crystal & space group & theory & result \\
\hline
Ba2ScMoO6 & I4/mmm, no. 139 & r2SCAN+U shifted to the HSE06 gap & real part of the refractive index at 589 nm with the electric field perpendicular to c 2.37; refractive index for 589 nm light polarised parallel to the c-axis 2.40 \\
Sr16V8O31 & P1, no. 1 & r2SCAN+U shifted to the HSE06 gap & refractive index at 589 nm in a direction 59° from the b axis 2.29; refractive index at 589 nm for light polarized at 24° to a 2.16; refractive index at 589 nm in a direction 31° from the b axis 3.54 \\
CaZnSnF6 & P312, no. 149 & r2SCAN shifted to the HSE06 gap & real part of the refractive index at 589 nm with the electric field perpendicular to c 1.66; refractive index for 589 nm light polarised parallel to the c-axis 1.65 \\
DyFe3(BO3)4 & P3_121, no. 152 & r2SCAN+U shifted to the HSE06 gap & real part of the refractive index at 589 nm with the electric field perpendicular to c 2.01; refractive index for 589 nm light polarised parallel to the c-axis 1.92 \\